Relaxed structures from a DFT study of Cu on In's site in InP (F-43m)

They can include metastable forms and reference structures, such as a clean host or a free molecule. Learned potentials proposed many of the starting structures, and made any amorphous part.

A periodic cell (CuIn107P108, charge -2), relaxed in HSE06:
216
Lattice="0 0 17.7201 0 17.7203 0 -17.7203 0 0" pbc="T T T"
In -11.787 0 0
Cu -5.905 -0.001 0.002
In -0.026 0 0
In -14.767 2.948 0
In -5.906 5.881 0
In -0.012 5.895 0.004
In -14.767 8.86 -0.001
In -8.854 8.86 0
In -2.959 8.861 0
In -11.801 11.826 0.004
In -5.907 11.84 0
In -14.767 14.773 0
In -3.02 2.886 0.054
In -8.793 14.834 0.054
P -4.552 1.358 1.354
P -7.264 16.366 1.354
P -16.249 1.475 1.475
P -10.314 1.473 1.474
P -13.286 4.426 1.477
P -7.38 4.407 1.474
P -1.491 4.417 1.468
P -16.246 7.381 1.474
P -10.333 7.379 1.477
P -4.432 7.378 1.475
P -13.288 10.34 1.474
P -7.382 10.343 1.475
P -1.481 10.342 1.476
P -16.249 13.295 1.476
P -10.323 13.304 1.468
P -4.435 13.315 1.472
P -13.285 16.245 1.475
P -1.502 16.248 1.472
In -14.767 0 2.947
In -3.022 0.055 2.885
In -11.793 2.938 2.938
In -5.853 2.886 2.887
In -14.766 5.903 2.949
In -8.844 5.887 2.938
In -11.809 8.859 2.949
In -5.907 8.861 2.947
In -0.005 8.862 2.949
In -14.769 11.819 2.949
In -2.97 11.835 2.936
In -5.962 14.836 2.884
In -0.022 14.784 2.936
In -8.793 17.667 2.887
In -0.014 2.952 2.951
In -2.955 5.893 2.951
In -8.859 11.828 2.951
In -11.8 14.769 2.951
P -13.287 1.477 4.426
P -7.38 1.474 4.407
P -1.492 1.468 4.415
P -16.244 4.428 4.428
P -10.334 4.427 4.427
P -4.439 4.417 4.416
P -13.289 7.383 4.429
P -7.384 7.38 4.426
P -1.479 7.383 4.428
P -16.245 10.338 4.428
P -10.335 10.338 4.428
P -4.431 10.342 4.425
P -13.29 13.292 4.428
P -7.375 13.306 4.415
P -1.481 13.295 4.426
P -16.249 16.244 4.425
P -4.435 16.248 4.405
P -10.323 16.253 4.416
In -5.907 0 5.88
In -0.013 0.006 5.893
In -14.766 2.95 5.902
In -8.845 2.938 5.887
In -2.955 2.952 5.893
In -11.808 5.901 5.901
In -5.903 5.895 5.894
In -0.003 5.905 5.904
In -14.767 8.861 5.903
In -8.856 8.859 5.902
In -2.958 8.862 5.902
In -11.811 11.816 5.904
In -5.912 11.827 5.893
In -0.007 11.82 5.9
In -14.769 14.772 5.902
In -8.859 14.769 5.893
In -2.97 14.784 5.885
In -11.801 17.716 5.894
P -16.247 1.475 7.38
P -10.333 1.477 7.38
P -4.432 1.475 7.378
P -13.289 4.428 7.383
P -7.383 4.426 7.38
P -1.479 4.428 7.382
P -16.244 7.383 7.383
P -10.335 7.382 7.383
P -4.432 7.381 7.381
P -13.29 10.337 7.383
P -7.381 10.34 7.38
P -1.479 10.338 7.382
P -16.245 13.292 7.382
P -10.335 13.292 7.382
P -4.431 13.295 7.378
P -13.288 16.246 7.381
P -7.382 16.246 7.378
P -1.481 16.244 7.378
In -14.767 0.001 8.86
In -8.854 0 8.86
In -2.959 0 8.86
In -11.809 2.949 8.86
In -5.907 2.947 8.86
In -0.004 2.95 8.861
In -14.767 5.904 8.86
In -8.856 5.902 8.86
In -2.958 5.903 8.861
In -11.811 8.86 8.86
In -5.908 8.86 8.86
In -0.003 8.861 8.86
In -14.767 11.817 8.86
In -8.856 11.818 8.861
In -2.958 11.819 8.858
In -11.809 14.771 8.861
In -5.907 14.773 8.86
In -0.005 14.772 8.858
P -13.287 1.474 10.34
P -7.381 1.475 10.342
P -1.481 1.477 10.34
P -16.244 4.428 10.338
P -10.334 4.427 10.339
P -4.43 4.426 10.341
P -13.289 7.383 10.337
P -7.381 7.38 10.34
P -1.478 7.383 10.338
P -16.244 10.337 10.337
P -10.335 10.337 10.338
P -4.432 10.34 10.339
P -13.289 13.292 10.338
P -7.384 13.294 10.34
P -1.479 13.292 10.337
P -16.246 16.246 10.339
P -10.333 16.243 10.341
P -4.432 16.245 10.342
In -11.8 0.005 11.827
In -5.906 0 11.84
In -14.767 2.949 11.818
In -2.969 2.938 11.833
In -8.857 2.951 11.829
In -11.81 5.904 11.816
In -5.911 5.893 11.827
In -0.005 5.901 11.819
In -14.767 8.86 11.816
In -8.856 8.861 11.818
In -2.958 8.859 11.818
In -11.808 11.819 11.819
In -5.903 11.826 11.826
In -0.003 11.816 11.815
In -14.766 14.771 11.818
In -8.845 14.782 11.833
In -2.955 14.769 11.827
In -0.012 17.716 11.825
P -16.247 1.477 13.294
P -10.321 1.466 13.306
P -4.433 1.473 13.313
P -13.288 4.427 13.293
P -7.373 4.414 13.306
P -1.48 4.427 13.293
P -16.244 7.382 13.292
P -10.334 7.382 13.293
P -4.43 7.379 13.294
P -13.289 10.337 13.292
P -7.383 10.341 13.294
P -1.479 10.338 13.292
P -16.245 13.292 13.292
P -10.333 13.293 13.293
P -4.439 13.304 13.304
P -13.286 16.243 13.294
P -7.38 16.246 13.313
P -1.491 16.253 13.303
In -14.767 0 14.773
In -8.791 0.052 14.836
In -5.959 2.884 14.836
In -0.02 2.938 14.782
In -11.798 2.951 14.77
In -14.767 5.902 14.771
In -8.857 5.891 14.77
In -2.969 5.887 14.782
In -11.809 8.861 14.771
In -5.907 8.86 14.773
In -0.004 8.859 14.77
In -14.766 11.818 14.77
In -8.845 11.833 14.782
In -2.955 11.827 14.768
In -11.793 14.782 14.782
In -5.853 14.834 14.834
In -0.014 14.769 14.768
In -3.02 17.667 14.834
P -13.284 1.475 16.245
P -1.5 1.474 16.246
P -16.247 4.426 16.243
P -4.433 4.407 16.247
P -13.287 7.38 16.246
P -7.381 7.378 16.245
P -1.481 7.38 16.243
P -16.247 10.34 16.246
P -10.333 10.34 16.243
P -4.432 10.343 16.245
P -13.287 13.294 16.243
P -7.38 13.314 16.246
P -16.249 16.246 16.245
P -10.314 16.246 16.247
P -10.321 4.414 16.254
P -1.492 13.305 16.252
P -7.259 1.353 16.367
P -4.553 16.366 16.362
In -8.791 2.884 17.668
In -11.8 5.893 17.715
In -0.013 11.827 17.715
In -3.022 14.836 17.665
